{"compound": "silicane (SiH)", "space_group": "P-3m1", "method": "r2SCAN", "formation energy [eV per atom]": 0.0}
{"compound": "TiOsSi", "space_group": "P-62m", "method": "r2SCAN", "computed band gap [eV]": 0.0}
{"compound": "HgGeTeO6", "space_group": "P312", "method": "r2SCAN", "formation energy [eV per atom]": -1.2}
{"compound": "CuNi2TeO6", "space_group": "P1", "method": "r2SCAN", "volume [Å³ per atom]": 10}
{"compound": "Na5GaO4", "space_group": "P-4m2", "method": "HSE06", "computed least direct gap [eV]": 3.87}
{"compound": "barium tetrafluoroberyllate", "space_group": "I4_1/a", "method": "r2SCAN0", "magnetic moment [μB per atom]": 0.0}
{"compound": "RbTl2VS4", "space_group": "I-42m", "method": "PBE", "magnetic moment [μB per atom]": 0.0}
{"compound": "AlHSe", "space_group": "Pnma", "method": "r2SCAN+rVV10", "magnetic moment [μB per atom]": 0.0}